According to HSE, ReScMgN$_{4}$ (Imma) has a calculated minimum direct energy gap of 2.70 eV and a calculated band gap with SOC of 2.62 eV.

At the HSE level, AlInS$_{3}$ (P31c) shows a calculated minimum direct energy gap of 2.76 eV.